With PET-OMAD-S (machine-learned potential), we obtain for Cd$_{2}$Na$_{2}$AsP (P$\bar{4}$m2) a frequency of the lowest Γ-point optical mode (negative values denote imaginary frequencies) of 70.31 1/cm. Calculations on Ag2CuIn2 (C2/m) with PBEsol yield a formation enthalpy of 0.0 eV atom⁻¹. With TM, we obtain for NiAgPd2In2 (P3m1) (+1% biaxial strain in the (11-20) plane) a DOS within ~0.2 eV of E$_{F}$ of 0.457 states/eV per atom. With HSE06, we obtain for HgAg$_{2}$GeSe$_{2}$Te$_{2}$ (P1) (remark: doubtful: it includes the strain energy of another functional's geometry) a relative energy vs. Fmm2 ordering of 46.67 meV/atom.